DFT results

compound & symmetry & system & functional & result \\
\hline
LiPN2 & I-42d & at 5 GPa & r2SCAN & electron band mass 0.43 m_e \\
CdSnSe$_{2}$ & P$\bar{4}$m2, tetragonal & - & PET-MAD-S 1.6 (machine-learned potential) & mean atomic volume 33.4 Å^3/atom \\